DFT results

r2SCAN+rVV10 gives the reaction O-SiH2(NHtBu)* + H2O2 → O-SiH(NHtBu)(OH)* + H2O (oxidant's insertion; following O-H* + SiH2(NHtBu)2 → O-SiH2(NHtBu)* + tBuNH2; the grafted Si is bonded to one O of the surface) on α-cristobalite SiO2(101) with a single-silanol density of 4.9 nm⁻² (A_cell = 1.63 nm²) (remark: not checked against measurements) an intrinsic activation energy (adsorbed state to transition state) of 1.13 eV, a transition state energy ETS referenced to the non-interacting reactants of 0.37 eV and a reverse barrier height measured from the adsorbed product state of 5.92 eV.